Calculated properties

We ran PBEsol ΔSCF on r2SCAN+rVV10 geometries on a surface Ru atom (bonded to 2 H and 9 Ru, and to N of the adsorbate; 0.2 Å above the adsorbate-free surface's top heavy atom) beside reacted Sn(NMe2)4 (split into C6H18N3Sn (on Ru) and C2H7N (with H from the slab, with no bond to the surface)) on Ru(0001)-(1×1)-H with H in all fcc hollows (surface concentration Γ = 0.99 nm⁻²) (remark: its lab check passed, but had no case like this; other products may be lower) and found that its BE(Ru 3d5/2) relative to the Fermi edge with single-line experimental calibration is 279.93 eV and its Ru 3d5/2 binding energy shift relative to the substrate peak is -0.06 eV.